[rev-vdW-DF2 with spin-orbit coupling] a 5-layer stack of MoSe2 in AbA BcB AbA BcB AbA stacking, sites lettered from the bottom, anions in capitals (remark: not checked against measurements): electrostatic potential offset of layer 2 relative to layer 1 (averaged over each layer's atoms, layers labelled from the bottom) = -40.9 mV, electrostatic potential offset of layer 3 relative to layer 2 (averaged over each layer's atoms, layers labelled from the bottom) = 50.0 mV, electrostatic potential offset of layer 4 relative to layer 3 (averaged over each layer's atoms, layers labelled from the bottom) = -50.0 mV, electrostatic potential offset of layer 5 relative to layer 4 (averaged over each layer's atoms, layers labelled from the bottom) = 40.9 mV